Simulation summary

Q: What does DFT-PBE give for Co3NiSi8 (R-3m) (+1% biaxial strain in the (0001) plane)?
A: The strain perpendicular to the (0001) plane is -0.723 %.

Task: estimate the DFT (LDA) result for intermetallic TaWCo₃Cu (#160) ((0001) plane strained biaxially by -0.5%).
Answer: strain perpendicular to the (0001) plane 0.386 %

Q: What does DFT-PBEsol give for ordered Cd₀.₅Zn₀.₅O (#156) ((0001) plane strained biaxially by -1.5%)?
A: The strain perpendicular to the (0001) plane is 1.469 %.

Task: estimate the DFT-PBEsol result for wurtzite ZnSe (P63mc) (-0.75% biaxial strain in the (0001) plane).
Answer: strain perpendicular to the (0001) plane 0.461 %

Q: What does DFT-PBEsol give for Sc₂AgTiN₄ (scandium silver titanium nitride) (#187) ((0001) plane strained biaxially by -0.5%)?
A: The strain perpendicular to the (0001) plane is 0.389 %.

Task: estimate the DFT-PBE result for Ti3Bi (P63/mmc) (-2% biaxial strain in the (0001) plane).
Answer: strain perpendicular to the (0001) plane 1.641 %

Task: estimate the DFT-PBEsol result for intermetallic NdNiPdAl₃ (#194) ((0001) plane strained biaxially by -0.5%).
Answer: strain perpendicular to the (0001) plane 0.322 %

Task: estimate the rev-vdW-DF2 result for C (#166) ((0001) plane strained biaxially by +2.4%).
Answer: strain perpendicular to the (0001) plane 0.629 %

Task: estimate the PBE+D3(BJ) result for TiPS₃ (#148) ((0001) plane strained biaxially by +1%).
Answer: strain perpendicular to the (0001) plane -0.876 %

Task: estimate the DFT-PBEsol result for Mo3CrN4 (P-6m2) (-0.8% biaxial strain in the (0001) plane).
Answer: strain perpendicular to the (0001) plane 0.416 %

Task: estimate the DFT-PBE result for YScInN₃ (yttrium scandium indium nitride) (#156) ((0001) plane strained biaxially by -3%).
Answer: strain perpendicular to the (0001) plane 1.584 %

Q: What does PBE+D3(BJ) give for Bi₅SbTe₆ (#156) ((0001) plane strained biaxially by +1.5%)?
A: The strain perpendicular to the (0001) plane is -1.649 %.

Q: What does DFT-PBE give for GaAl4As4Sb (R3m) (-2.4% biaxial strain in the (0001) plane)?
A: The strain perpendicular to the (0001) plane is 1.186 %.

Q: What does DFT-PBE give for MgAl2O4 (R3m) (-1.5% biaxial strain in the (0001) plane)?
A: The strain perpendicular to the (0001) plane is 0.741 %.

Q: What does PBE+D3(BJ) give for TiPt3S6Se2 (P3m1) (+1.2% biaxial strain in the (0001) plane)?
A: The strain perpendicular to the (0001) plane is -1.626 %.

Task: estimate the DFT-PBE result for In₆PAs₃Sb₂ (#156) ((0001) plane strained biaxially by -2.4%).
Answer: strain perpendicular to the (0001) plane 1.391 %

Q: What does DFT-PBEsol give for Ni3Fe (R-3m) (-2% biaxial strain in the (0001) plane)?
A: The strain perpendicular to the (0001) plane is 1.035 %.

Q: What does DFT-PBEsol give for AlIn₂AsSb₂ (#156) ((0001) plane strained biaxially by +0.8%)?
A: The strain perpendicular to the (0001) plane is -0.491 %.

Task: estimate the DFT (LDA) result for NbTi₃C₄ (niobium titanium carbide) (#166) ((0001) plane strained biaxially by +1%).
Answer: strain perpendicular to the (0001) plane -0.625 %

Task: estimate the PBE+D3(BJ) result for LuNbSe4 (P-6m2) (-0.5% biaxial strain in the (0001) plane).
Answer: strain perpendicular to the (0001) plane 0.360 %

Task: estimate the PBE+D3(BJ) result for CdI2-type MgBr2 (P-3m1) (+1% biaxial strain in the (0001) plane).
Answer: strain perpendicular to the (0001) plane -0.580 %

Q: What does DFT-PBE give for PtCo₃GeSi₃ (#146) ((0001) plane strained biaxially by -2.4%)?
A: The strain perpendicular to the (0001) plane is 2.368 %.

Q: What does PBE+D3(BJ) give for ZnSiN2 (R3m) (-0.8% biaxial strain in the (0001) plane)?
A: The strain perpendicular to the (0001) plane is 0.400 %.

Task: estimate the DFT-PBE result for TiNbC (titanium niobium carbide) (#156) ((0001) plane strained biaxially by -1.5%).
Answer: strain perpendicular to the (0001) plane 0.752 %